Calculated properties

formula & space group & case & expt. & theory & remark & result \\
\hline
hexagonal LuAuAl & P-62m & - & - & DFT (r2SCAN) & - & density 11.13 g/cm³; energy above competing phases -81 meV/atom; cohesive energy 4.61 eV/atom; states at Fermi level 0.49 per eV per atom \\
orthorhombic Sm3NS3 & Pnma & - & - & GW (G0W0 from r2SCAN) & 4f levels left out & calculated band gap 2.5 eV \\
tetragonal NdMn2Si2(103) surface & I4/mmm & - & - & DFT (r2SCAN) & - & surface energy 1.2 J/m² \\
orthorhombic Sc3RuC4 & Immm & - & - & DFT (r2SCAN) & - & bulk modulus 193 GPa \\
Mg2Si & Fm-3m & - & density 1.94 g/cm³ (fluorite, 293 K) & DFT (r2SCAN) & - & density 2.01 g/cm³; energy above competing phases -87 meV/atom; cohesive energy 2.90 eV/atom \\
hexagonal LiN2 & P6_3/mmc & - & - & DFT (r2SCAN) & - & density 2.00 g/cm³; energy above competing phases -15 meV/atom; cohesive energy 4.00 eV/atom; states at Fermi level 0.29 per eV per atom \\
NaCl-type ScO & - & - & - & DFT (r2SCAN) & - & density 4.61 g/cm³; cohesive energy 6.55 eV/atom; states at Fermi level 0.453 per eV per atom \\
cubic La6Mg23Sb & Fm-3m & - & - & DFT (r2SCAN) & - & magnetic moment 0.0 μB per atom \\
tetragonal LiAlTe2 & I-42d & - & - & r2SCAN+rVV10 & - & calculated least direct gap 2.66 eV \\
cubic Ba3Rh4Sn4 & I-43m & - & - & DFT (r2SCAN) & - & bulk modulus 76 GPa \\
PrMo2Si2C & P4/mmm & (001) surface & - & DFT (r2SCAN) & - & adsorption energy of O by r2SCAN -1.99 eV; adsorption energy of N by r2SCAN -1.00 eV; adsorption energy of N less that of O by r2SCAN 0.995 eV \\
rhombohedral InB3O6 & R3 & - & - & DFT (r2SCAN) & - & electronic permittivity by r2SCAN 3.85 \\
LiCu2Si & Fm-3m & (110) surface & - & RPBE & - & adsorption energy of CO by RPBE -0.49 eV \\
orthorhombic Eu3Ti2O5 & Immm & - & - & DFT (r2SCAN) & - & density 7.39 g/cm³; energy above competing phases 14 meV/atom; cohesive energy 5.97 eV/atom; states at Fermi level 0.25 per eV per atom \\
orthorhombic BiOS(401) surface & Cmce & - & - & r2SCAN+rVV10 & - & surface energy 0.5 J/m² \\
luzonite-type In0.25Ga0.75P & - & - & - & r2SCAN+rVV10 & - & volume 21 Å³ per atom \\